DFT results

We ran PBEsol on FeCo5Ga4 (P4/mmm, no. 123) and found that its density of states N(E) averaged over approximately E_F ± 0.2 eV is 0.555 states/eV per atom, its spin polarization near the Fermi level is 13.57 % and its maximum spin magnetic moment on a single atom is 2.774 μB.
When Ca2CrO4 (I4/mmm, no. 139) (+3% shear strain between [110] and [001]) is calculated with r2SCAN, the density of states N(E) averaged over approximately E_F ± 0.2 eV is 0.354 states/eV per atom, the spin polarization near the Fermi level is 100 %, the maximum spin magnetic moment on a single atom is 1.942 μB, the ΔE vs. the undeformed cell is 2.981 meV atom⁻¹ and the shear stress is 2.722 GPa.
When ordered Hf0.25Ti0.75Si0.5Ge0.5 (Pm, no. 6) (+1% uniaxial strain along [001]) is calculated with r2SCAN, the density of states N(E) averaged over approximately E_F ± 0.2 eV is 0.291 states/eV per atom, the ΔE vs. the undeformed cell is 0.783 meV atom⁻¹ and the axial stress under uniaxial loading (tensile positive) is 1.617 GPa.
When Ni5S (C2/m, no. 12) is calculated with optB86b-vdW, the density of states N(E) averaged over approximately E_F ± 0.2 eV is 1.172 states/eV per atom.
When ZrMnPd6 (P4/mmm, no. 123) (on the lattice of TaMnPd6) is calculated with PBEsol, the density of states N(E) averaged over approximately E_F ± 0.2 eV is 0.570 states/eV per atom, the spin polarization near the Fermi level is 4.38 %, the Voigt–Reuss–Hill shear modulus is 78.81 GPa, the Young's modulus (Voigt–Reuss–Hill average) is 210.2 GPa, the C11 is 338.4 GPa and the C12 is 107.6 GPa.
We ran PBEsol on Mo2GaC MAX phase (P63/mmc) (+4.5% shear strain between [1-100] and [11-20]) and found that its density of states N(E) averaged over approximately E_F ± 0.2 eV is 0.577 states/eV per atom, its ΔE vs. the undeformed cell is 8.945 meV atom⁻¹ and its shear stress is 4.831 GPa.
When La3RhTe2 (I4/mmm, no. 139) is calculated with TM, the density of states N(E) averaged over approximately E_F ± 0.2 eV is 0.803 states/eV per atom.
We ran r2SCAN on Ga4NAs2P (R3m, no. 160) (at 2.5 GPa) and found that its density of states N(E) averaged over approximately E_F ± 0.2 eV is 0.052 states/eV per atom.
When ordered Fe3Ga0.5In0.5 (P4/mmm, no. 123) is calculated with r²SCAN+SOC, the density of states N(E) averaged over approximately E_F ± 0.2 eV is 0.547 states/eV per atom, the maximum spin magnetic moment on a single atom is 2.673 μB and the largest orbital moment magnitude on any atom is 0.055 μB.
We ran r²SCAN+SOC on Sc2PtCu2 (I4/mmm, no. 139) (-1.6% uniaxial strain along [110]) and found that its density of states N(E) averaged over approximately E_F ± 0.2 eV is 0.360 states/eV per atom.
When ordered GaAsSe1.5Te1.5 (P2/m, no. 10) (+1% uniaxial strain along [010], other dimensions held) is calculated with MS0, the density of states N(E) averaged over approximately E_F ± 0.2 eV is 0.340 states/eV per atom.
When Zr5Ni2Au (P-4m2, no. 115) is calculated with r2SCAN, the density of states N(E) averaged over approximately E_F ± 0.2 eV is 0.746 states/eV per atom.
We ran PBEsol on CoIrSi (P63/mmc, no. 194) and found that its density of states N(E) averaged over approximately E_F ± 0.2 eV is 0.672 states/eV per atom.
We ran PBEsol on La2CoRu2Ni (C2/m, no. 12) and found that its density of states N(E) averaged over approximately E_F ± 0.2 eV is 0.799 states/eV per atom, its spin polarization near the Fermi level is -10.72 % and its maximum spin magnetic moment on a single atom is 0.893 μB.
We ran AM05 on Zr6ZnBi2 (P-62m, no. 189) and found that its density of states N(E) averaged over approximately E_F ± 0.2 eV is 0.578 states/eV per atom.
When Sr2TiBiS6 (R-3, no. 148) is calculated with PBEsol, the density of states N(E) averaged over approximately E_F ± 0.2 eV is 0.563 states/eV per atom.
We ran r2SCAN on Pt5Au3 (R-3m, no. 166) (remark: doubtful) and found that its density of states N(E) averaged over approximately E_F ± 0.2 eV is 0.810 states/eV per atom.
We ran LDA on ScCr4C4 (I4/m, no. 87) and found that its density of states N(E) averaged over approximately E_F ± 0.2 eV is 0.792 states/eV per atom.
When Sc4ZrFe5 (P4/mmm, no. 123) (at 6 GPa) is calculated with r2SCAN, the density of states N(E) averaged over approximately E_F ± 0.2 eV is 0.751 states/eV per atom, the Voigt–Reuss–Hill shear modulus is 51.48 GPa, the Young's modulus (Voigt–Reuss–Hill average) is 134.6 GPa, the C11 is 165.5 GPa, the C12 is 81.87 GPa and the C13 is 87.53 GPa.
When NbRu4Al3 (Cmmm, no. 65) (+1.6% biaxial strain in the (100) plane) is calculated with HISS, the density of states N(E) averaged over approximately E_F ± 0.2 eV is 0.223 states/eV per atom.
When Hf3V (Cmcm) is calculated with SCAN, the density of states N(E) averaged over approximately E_F ± 0.2 eV is 1.179 states/eV per atom.
When Co2AuSn (P4/mmm) is calculated with PBEsol, the density of states N(E) averaged over approximately E_F ± 0.2 eV is 0.802 states/eV per atom, the mean Fermi speed is 2.046 10⁵ m/s, the spin polarization near the Fermi level is -64.21 %, the Voigt–Reuss–Hill shear modulus is 76.52 GPa, the Young's modulus (Voigt–Reuss–Hill average) is 201.8 GPa and the C11 is 292.2 GPa.
When Ir3Pt2Al5 (P4/mmm, no. 123) (+1% biaxial strain in the (001) plane) is calculated with SCAN, the density of states N(E) averaged over approximately E_F ± 0.2 eV is 0.241 states/eV per atom.
When manganese aluminum (Pm-3m, no. 221) (+1.6% biaxial strain in the (001) plane) is calculated with LDA (VWN), the density of states N(E) averaged over approximately E_F ± 0.2 eV is 1.010 states/eV per atom, the mean Fermi speed is 2.772 10⁵ m/s, the spin polarization near the Fermi level is -80.71 % and the maximum spin magnetic moment on a single atom is 1.781 μB. Experimentally, unstrained MnAl (τ, P4/mmm) has an ordered moment of 1.94 μB (for Mn).
We ran PBEsol on AuCuO2 (R-3m) (on the lattice of YCuO2) and found that its density of states N(E) averaged over approximately E_F ± 0.2 eV is 0.557 states/eV per atom, its mean Fermi speed is 2.908 10⁵ m/s, its C11 is 23.49 GPa, its C12 is 160.0 GPa, its C13 is 70.94 GPa and its C33 is 184.4 GPa.
We ran AM05 on MoIr7 (P-6m2, no. 187) (on the lattice of MoCo7) (remark: doubtful) and found that its density of states N(E) averaged over approximately E_F ± 0.2 eV is 0.641 states/eV per atom.
We ran LDA on Au3AgIn3Sb2 (I-4m2, no. 119) (-3% biaxial strain in the (110) plane) and found that its density of states N(E) averaged over approximately E_F ± 0.2 eV is 0.290 states/eV per atom.
When Mg3IrAu2 (P4/mmm, no. 123) is calculated with r2SCAN, the density of states N(E) averaged over approximately E_F ± 0.2 eV is 0.260 states/eV per atom, the Voigt–Reuss–Hill shear modulus is 48.13 GPa, the Young's modulus (Voigt–Reuss–Hill average) is 125.9 GPa, the C11 is 168.2 GPa, the C12 is 79.37 GPa and the C13 is 92.43 GPa.
When NiPd4In (Cmmm) is calculated with PBEsol, the density of states N(E) averaged over approximately E_F ± 0.2 eV is 0.942 states/eV per atom, the spin polarization near the Fermi level is -37.98 % and the maximum spin magnetic moment on a single atom is 0.437 μB.
We ran PBEsol on BaAg2GeSSe3 (Cm, no. 8) and found that its density of states N(E) averaged over approximately E_F ± 0.2 eV is 0.011 states/eV per atom.
We ran optB88-vdW on VGe2 (Fddd) and found that its density of states N(E) averaged over approximately E_F ± 0.2 eV is 0.779 states/eV per atom.
When TiV5Mo2 (I4/mmm, no. 139) is calculated with LDA, the density of states N(E) averaged over approximately E_F ± 0.2 eV is 1.593 states/eV per atom.